Calculated properties

When C18H10Cl2Sb2 (space group P21/c) is calculated with HSE06+D3 (remark: doubtful), the hole effective mass m_h* harmonically averaged over directions is 2.800 mₑ.